Simulation summary

GGA-PBEsol run on CrPd3Cu3, (0001) film, about 11 Å thick (on the ordered crystal's own axes), with Mn for the outermost Cr finished: net spin moment = 0.60 μ_B/atom
HSE run on TiNbV [P4/nmm, #129], (110) face, 6.7 Å slab finished: WF = 4.63 eV
HSE run on ScNbRuRh [F-43m] finished: N(E) within ~0.2 eV of EF = 0.682 states/eV per atom, mean carrier speed at the Fermi energy = 3.783 10⁵ m/s
HSE run on Ta₄Al₅ [I4/mmm, #139], Zn at the Al position (ZnAl) (next to 8 Al and 4 Ta), site fraction 1/15 finished: N(E) within ~0.4 eV of EF = 0.291 states/eV per atom
HSE run on Cs₂Au₂SnS₄ [C2/c, #15] finished: calculated widest gap in the density of states around EF = 3.186 eV, calculated HOMO-LUMO gap = 3.186 eV
vdW-DF-cx run on NiCuF₆ [R3̄, #148], (112̄0) face, 9.7 Å slab finished: WF = 8.84 eV
HSE run on Sc₄Ag₂InAl [R3̄m, #166], (101̄0) face, 7.0 Å slab finished: N(E) within ~0.2 eV of EF = 0.664 states/eV per atom
LDA run on Pt7AlGe2 [I4/mmm], (100) surface, 7.9 Å film finished: N(E) within ~0.2 eV of EF = 0.569 states/eV per atom
r2SCAN+SOC run on CaPt₂In [P6₃/mmc, #194], (101̄0) face, 11.8 Å slab finished: surface energy σ = 1.32 J m-2
GGA-PBEsol run on Ba₂AuIn₃Al₄ [P4̄m2, #115] finished: a-axis length = 4.664 Å, c lattice constant = 11.38 Å
BEEF-vdW run on NiBF₅ [C2/c, #15], S at the F position (SF) (site 1 of 3), site fraction 1/20 (remark: not the ground state; doubtful: it includes the strain energy of another functional's geometry) finished: ΔE_sub = 3.90 eV
r²SCAN run on stannite Cu2ZnGeS4 [I-42m], Rh substituting for Cu, 1 in 8 finished: calculated widest gap in the density of states around EF = 0.229 eV, calculated HOMO-LUMO gap = 0.229 eV; vs lab value: undoped Cu2ZnGeS4 (stannite, I-42m): band gap 2.25 eV (300 K, direct)
r²SCAN run on GaAlAs₂ [P3m1, #156], neutral Ga-site vacancy (VGa) (site 1 of 3), 48-atom supercell finished: average nearest-neighbor outward relaxation at the defect site = -0.100 Å, max. displacement of host atoms = 0.116 Å
vdW-DF-cx+SOC run on CsCo2S2 [I4/mmm] finished: net spin moment = 0.31 μ_B/atom
r2SCAN+D4 run on CaCu₂O₄ [Pmna, #53], Zn at the Cu position (ZnCu), site fraction 1/8 finished: M_tot per cell = 1 Bohr magnetons, largest atomic spin magnetic moment = 0.228 Bohr magnetons
GGA-PBEsol run on Ta5Nb2MoC8 [C2/m], Zr substituting for Nb, 1 in 4 finished: N(E) within ~0.4 eV of EF = 0.329 states/eV per atom
r²SCAN run on YIrSi [Pnma, #62], (010) face, 6.3 Å slab finished: calculated bandgap energy = 0.00 eV; vs lab value: bulk YIrSi (Pnma): band gap 0 eV (a metal, no gap)
mBJ run on 4H-SiC [P63mc], Rh substituting for Si (site 2 of 2), 1 in 16 (remark: doubtful) finished: M_tot per cell = 0.188 Bohr magnetons, largest atomic spin magnetic moment = 0.098 Bohr magnetons
HSE run on La₂Pt₂Pd₄B [I4/mmm, #139], Ni at the Pt position (NiPt), site fraction 1/8 finished: ΔE_sub = 1.45 eV
GGA-PBEsol run on Co₅NiB₂ [Pmn2₁, #31] finished: N(E) within ~0.4 eV of EF = 1.023 states/eV per atom, spin polarization near the Fermi level = -54.43 %, largest atomic spin magnetic moment = 1.204 Bohr magnetons
r²SCAN run on CaPtAs [I4₁md, #109], Si at the As position (SiAs) (site 1 of 3), dopant: Si, 16.7% finished: a-axis length = 4.184 Å, c lattice constant = 43.80 Å, mean dopant–neighbour distance over the 3 closest atoms = 2.349 Å, lattice volume change on a per-atom basis = -0.794 %
mBEEF run on LaY₂AlC [P2/m, #10], Zr at the La position (ZrLa), site fraction 1/6 finished: N(E) within ~0.4 eV of EF = 0.333 states/eV per atom
HSEsol+SOC run on MgCd₂ZnSe₄ [Pm, #6] finished: calculated widest gap in the density of states around EF = 1.857 eV, calculated HOMO-LUMO gap = 1.857 eV
LDA (VWN) run on Mg₂Au₉ [P1̄, #2] finished: N(E) within ~0.4 eV of EF = 0.279 states/eV per atom
EV93 run on AlSn₄ [Ccce, #68], (001) face, 13.2 Å slab (remark: doubtful) finished: N(E) within ~0.2 eV of EF = 0.471 states/eV per atom
GGA-PBEsol run on Co₁₄AgRh [Cm, #8] finished: E_form = 0.12 eV per atom
r²SCAN run on Ba₂CuGa₃Ge₄ [P4̄m2, #115], neutral interstitial H (Hᵢ), 30-atom supercell finished: N(E) within ~0.4 eV of EF = 0.271 states/eV per atom
GGA-PBEsol run on Mg₄Au₃Ga [P4/mmm, #123], neutral Ga-site vacancy (VGa), 32-atom cell, chemical potentials of the pure elements (remark: doubtful) finished: defect formation enthalpy ΔHf = 0.09 eV
r²SCAN run on LiHSe [Cc, #9] finished: calculated widest gap in the density of states around EF = 3.262 eV, calculated HOMO-LUMO gap = 3.262 eV
MS2 run on KCNS, (010) thin film, ca. 13 Å thick, outermost sulfur exchanged for selenium finished: conduction band minimum below the vacuum level = 1.58 eV
r²SCAN run on fluorite-type NiSi₂, (311) face, 14.6 Å slab finished: mean NN distance = 2.290 Å, z_max − z_min of the slab's atomic positions = 13.61 Å, separation of the closest pair of atoms = 2.234 Å
r2SCAN+D3(BJ)-ATM+SOC run on BaAu₄As₂ [C2/m, #12], (100) face, 8.0 Å slab finished: WF = 4.50 eV